Computed values

Mo3S5Te (Cm), sheet, 1 layer | r2SCAN+SOC | theoretical direct band gap: 1.679 eV
Bi2Ca3NaH (Immm), (100) surface plane, 9.2 Å slab | DFT-LDA | theoretical direct band gap: 0.163 eV
Pb3Sn2SeTe4 (Imm2), (100) surface, 8.9 Å film | HSE06 hybrid DFT | theoretical direct band gap: 0.980 eV
YS2 (C2/m), (010) surface plane, 4.3 Å slab | HISS+SOC | theoretical direct band gap: 3.562 eV